LuGaPAs (Pmm2), +1.6% biaxial strain in (010), no Poisson relaxation by PBE0@PBE => computed smallest valence-to-conduction band gap at the same k-point 2.109 eV
PbAlAsSe (P4/mmm) by PET-OMat-S (machine-learned potential) (remark: without LO-TO splitting) => highest phonon wavenumber at q = 0 (without LO–TO splitting) 180 1/cm
Ta₂WMo₂C₅ (P3m1), biaxially strained by +1% in the (0001) plane by GGA-PBE => density of electronic states g(E) within roughly 0.2 eV on either side of the Fermi level 0.410 states/eV per atom
HfSi5N8 (I-4) by PET-OMat-S (machine-learned potential) => cell volume per atom 10.7 Å^3/atom